Compound, Symmetry, Case, Theory, Result
Cr₄Nb₄CN₃, Amm2, "neutral native C interstitial (Cᵢ), supercell of 24 atoms", PBEsol, density of states within about 0.4 eV of the Fermi level 0.413 states/eV per atom
HfYP₂, R-3m, -, PET-MAD-S 1.6 (machine-learned potential), formation energy -1.62 eV/atom